DFT results

r2SCAN predicts that CaAgAuIn (space group F-43m) has an interband ε2 (0.5 eV) of 56, an interband ε2 (0.75 eV) of 45, an interband ε2 (1 eV) of 38, an interband ε2 (1.25 eV) of 37, an interband ε2 (1.5 eV) of 27 and an interband ε2 (2 eV) of 7.6.

r2SCAN gives BaSr2CaPd (space group P4/mmm) an interband ε2 (3 eV) of 4.1 and an interband ε2 (5 eV) of 1.8.